amorphous SiO2 with 4.1 OH/nm², reaction O-[C5H13O2Si]* + Mo(NtBu)2(NMe2)2 → O-Mo(NtBu)2(NMe2)* + [C5H13O2Si]NMe2 (Mo(NtBu)2(NMe2)2 = bis(tert-butylimido)bis(dimethylamido)molybdenum) at a full inhibitor layer of trimethoxy(propyl)silane (bound by Si(nPr)(OMe)3 + H* → SiC5H13O2* + CH4O; 2.8 per nm²), less one molecule per cell,, surface cell area 1.45 nm², p = 10 Pa by transition-state theory on rev-vdW-DF2//r2SCAN+rVV10 (remark: not checked against measurements; an unconfirmed saddle; one patch of a glass that a learned potential made; the slab has a lower form; with estimated vibrations) -> log10 of the surface reaction rate constant relative to the adsorbed state, k in s⁻¹, T = 250 °C -14.4
amorphous Si3N4 film surface with NH2 and NH site densities of 4.3 and 4.3 nm⁻², respectively, reaction N-H* + HfCp(NMe2)3 → N-Hf(C5H5)(NMe2)2* + HNMe2 (HfCp(NMe2)3 = (cyclopentadienyl)tris(dimethylamido)hafnium) at a full inhibitor layer of benzotriazole (bound by benzotriazole + NH2* → C6H4N3* + NH3; 3.4 per nm²), surface cell area 1.16 nm², p = 10 Pa by transition-state theory on HSE06-D3(BJ)//r2SCAN+rVV10 (remark: not checked against measurements; from a constrained structure, not a true saddle; its edge-sharing tetrahedra may be unusually reactive; one patch of a glass that a learned potential made; the slab has a lower form; with estimated vibrations) -> log10 of the surface reaction rate constant relative to the adsorbed state, k in s⁻¹, T = 250 °C -44.2
amorphous Al2O3 with 7.2 OH/nm², reaction O-[C3H9Si]* + AlMe3 → O-AlMe2* + [C3H9Si]Me (AlMe3 = trimethylaluminium) at a full inhibitor layer of (dimethylamino)trimethylsilane (bound by SiMe3(NMe2) + H* → SiC3H9* + C2H7N; 2.7 per nm²), less one molecule per cell,, surface cell area 1.11 nm², p = 10 Pa by transition-state theory on ωB97M-V//r2SCAN+rVV10 (remark: not checked against measurements; from a constrained structure, not a true saddle; one patch of a glass that a learned potential made; the slab has a lower form; with estimated vibrations) -> log10 of the surface reaction rate constant relative to the adsorbed state, k in s⁻¹, T = 250 °C -6.0
bare ruthenium(0001), reaction [C2H3O2]* + Ru(cymene)(chd) → [C2H3O2]Ru(cymene)* + chd (Ru(cymene)(chd) = (1,3-cyclohexadiene)(p-cymene)ruthenium) at a full inhibitor layer of acetic acid (bound by AcOH → C2H3O2* + ½ H2; 7.6 per nm²), less one molecule per cell,, surface cell area 1.57 nm², p = 10 Pa by transition-state theory on optB88-vdW//r2SCAN+rVV10 (remark: not checked against measurements; a spectator ligand has slipped on or left its metal; an unconfirmed saddle; with estimated vibrations) -> log10 of the surface reaction rate constant relative to the adsorbed state, k in s⁻¹, T = 250 °C -10.9
amorphous HfO2 with 6.7 OH/nm², reaction Hf(NMe2)4 → HfC8H24N4(H)* (in which the surface's O-H bond parts, with what it took from the surface in brackets; Hf(NMe2)4 = tetrakis(dimethylamido)hafnium) at a full inhibitor layer of methanesulfonic acid (bound by MeSO3H + OH* → CH3SO3* + H2O; 4.2 per nm²), surface cell area 1.19 nm², p = 10 Pa by transition-state theory on HSE06-D3(BJ)//r2SCAN+rVV10 (remark: not checked against measurements; one patch of a glass that a learned potential made; other bonds change too; with estimated vibrations) -> log10 of the surface reaction rate constant relative to the adsorbed state, k in s⁻¹, T = 250 °C 0.0